formula; system; theory; remark; segregation energy from its most stable form, which pushes one Ni off its site into an interstice, in bulk NiSi (negative if bound) (most stable site) [eV]
interstitial O at the (111) twin boundary in MnP-type NiSi; one solute atom per 1.14 nm²; r2SCAN; not checked against measurements; -1.97